DFT results

monoclinic Tm2C2Te (space group C2/m); r2SCAN+rVV10; density 8.75 g/cc; energy relative to competing phases -17 meV per atom; Fermi-level density of states 0.33 per eV per atom
monoclinic GeNb2O6 (space group Cc); r2SCAN+rVV10; density 5.20 g/cc; energy relative to competing phases 21 meV per atom; energy of cohesion 6.43 eV per atom